Simulation summary

Formula, System, Method, Remark, Quadrupole coupling C_Q of ¹⁷O [MHz]
amorphous InGaZnO4 (cooled at 270 K/ps), "O atom (bonded to 2 In and 1 Ga; to 3 In and 1 Ga without the defect; 3.39 Å from the defect) at interstitial H (charge +1; as a hydroxyl; nearest metals Ga at 2.5 Å, In at 2.7 Å, Zn at 3.0 Å, In at 3.2 Å and Ga at 3.6 Å)", HSE06 on r2SCAN geometries, "such values missed their lab check; a learned potential made the glass; the sign means little, as η is near 1", -4.86